Computed values

Compound; Symmetry; Case; Theory; Remark; Heat of formation [eV/atom]; experiment
SnPbSTe; Pm; 1 + 1 superlattice; DFT-PBEsol; doubtful: it includes the strain energy of another functional's geometry; -0.3; -
YScAlInN4; Pm; 2 + 2 superlattice; SCAN; doubtful: it includes the strain energy of another functional's geometry; -1.3; -
orthorhombic BaLi4NaSi2; No. 25; (1,1) superlattice; DFT (r2SCAN); doubtful: it includes the strain energy of another functional's geometry; -0.2; -
hexagonal NiSe; -; -; DFT-PBE; -; -0.2; NiSe (phase not stated): formation enthalpy -0.306 eV/atom (298 K)
monoclinic AlAs2BGa2N2; No. 7; (2,2) superlattice; SevenNet-l3i5 (machine-learned potential); -; -0.2; -
trigonal FePb2Se2Te; No. 156; -; WC; doubtful: it includes the strain energy of another functional's geometry; -0.2; -
hexagonal CuFe2Ni6PtY2; No. 187; (2,2) superlattice; MACE-MPA-0 (machine-learned potential); -; -0.3; -
CoNiGe4; P4/mmm; -; DFT (r2SCAN); doubtful: it includes the strain energy of another functional's geometry; -0.1; -